Computed values

Zn3TiRh4 (P4/mmm) / GGA-PBEsol / heat of formation -0.61 eV atom⁻¹
Ca2LaGaN (P4/mmm) / r2SCAN+SOC / heat of formation -0.84 eV atom⁻¹
CuGe$_{2}$As$_{3}$ (No. 9) / optB86b-vdW (remark: doubtful: it includes the strain energy of another functional's geometry) / heat of formation 0.00 eV atom⁻¹
Ta$_{2}$VSi$_{6}$ (No. 21) / r²SCAN / heat of formation -0.44 eV atom⁻¹
ordered Cd$_{0.5}$Zn$_{0.5}$Se (No. 26) / MACE-MPA-0 (machine-learned potential) / heat of formation -0.67 eV atom⁻¹
CsLiSnBr$_{4}$Cl$_{2}$ (No. 5) / HSE / heat of formation -1.36 eV atom⁻¹
ScHfZnCd (No. 99) / GGA-PBEsol / heat of formation -0.22 eV atom⁻¹
Fe$_{3}$Al$_{2}$Ge (No. 164) / WC / heat of formation -0.32 eV atom⁻¹
Y$_{2}$RuCo$_{3}$ (No. 166) / LDA (remark: doubtful: it includes the strain energy of another functional's geometry) / heat of formation -0.19 eV atom⁻¹
AlRuGa (Cmcm) / r2SCAN+SOC / heat of formation -0.56 eV atom⁻¹
ZrAl$_{2}$Ge (No. 139) / HSE (remark: doubtful: it includes the strain energy of another functional's geometry) / heat of formation -0.51 eV atom⁻¹
La10MgCd (I4/mmm) / HSE / heat of formation -0.08 eV atom⁻¹
ordered Mg$_{0.75}$Zn$_{0.25}$Te (No. 25) / WC / heat of formation -0.68 eV atom⁻¹
YZnSn$_{2}$ (No. 129) / SevenNet-0 (machine-learned potential) / heat of formation -0.49 eV atom⁻¹
MgGa$_{2}$SnN$_{4}$ (No. 121) / PET-OMAD-S+D3(BJ) (machine-learned potential) / heat of formation -0.58 eV atom⁻¹
calcium cadmium tungsten oxide (Ca₂CdWO₆) (R3, No. 146) / HSE / heat of formation -2.41 eV atom⁻¹
LaRh$_{2}$In$_{2}$B (No. 123) / GGA-PBEsol / heat of formation -0.49 eV atom⁻¹
RbVCl6 (C2/m) / HSE / heat of formation -1.32 eV atom⁻¹
copper zinc titanium sulfide (Cu₂ZnTiS₄) (I4̄2m, No. 121) / GGA-PBEsol / heat of formation -0.77 eV atom⁻¹
Au$_{3}$InAl$_{2}$ (No. 123) / r2SCAN+rVV10 / heat of formation -0.19 eV atom⁻¹
PTaO4 (Amm2) / GGA-PBEsol / heat of formation -2.24 eV atom⁻¹
KAlTe$_{2}$ (No. 5) / WC (remark: doubtful: it includes the strain energy of another functional's geometry) / heat of formation -0.71 eV atom⁻¹
TiIrPtNi (No. 47) / HSE / heat of formation -0.77 eV atom⁻¹
SrCaTi$_{2}$F$_{10}$ (No. 5) / SevenNet-0+D3(BJ) (machine-learned potential) / heat of formation -3.55 eV atom⁻¹
potassium hexafluorobismuthate (P312) / GGA-PBEsol / heat of formation -2.21 eV atom⁻¹
RhPt$_{2}$ (No. 164) / PET-OMAD-S (machine-learned potential) / heat of formation -0.01 eV atom⁻¹
SrAu$_{2}$CuSn (No. 119) / PET-MAD-S 1.6 (machine-learned potential) / heat of formation -0.45 eV atom⁻¹
ordered CuBS₀.₅Te₀.₅Se (C2) / optPBE-vdW / heat of formation -0.10 eV atom⁻¹
TiNb$_{2}$CN$_{2}$ (No. 8) / SevenNet-l3i5 (machine-learned potential) / heat of formation -0.86 eV atom⁻¹
NbZr3CN3 (Pmm2) / r²SCAN / heat of formation -1.59 eV atom⁻¹
HgBe$_{4}$SSe$_{4}$ (No. 160) / PET-OMAD-S (machine-learned potential) / heat of formation -0.66 eV atom⁻¹
BeZnSn2P2As2 (P1) / GGA-PBEsol / heat of formation -0.18 eV atom⁻¹